First-principles data

## MgGaF5 (C2/c)
LDA results
calculated minimum direct band gap: 4.975 eV

## Hf4GaGeC2 (P-6m2)
r2SCAN results
D(E) averaged from about 0.2 eV below to about 0.2 eV above EF: 0.321 states/eV per atom

## CsTl2NbSe4 (I-42m), same cell size and shape as CsTl2NbS4
r²SCANh results
calculated band-gap energy: 2.78 eV

## Pd7In (I4/mmm), at 2.5 gigapascals
GFN1-xTB (tight binding) results
volume per atom: 15.6 Å³/atom

## TaF5 (P4/n)
r2SCAN results
CBM effective mass: 2.36 m₀

## LuV4Cu3O12 (Im-3)
GAM results
magnetic moment per atom: 0.10 μB/atom

## Ag3AsSe3 (R3c), +0.75% biaxial strain in the (0001) plane
HSE06@PBE results
calculated minimum direct band gap: 1.745 eV

## D019 WCo3 (P6_3/mmc)
PBEsol results
D(E) averaged from about 0.2 eV below to about 0.2 eV above EF: 0.757 states/eV per atom
electron spin polarization in an energy window around EF: -1.82 %
maximum atom-resolved spin moment: 0.308 μ_B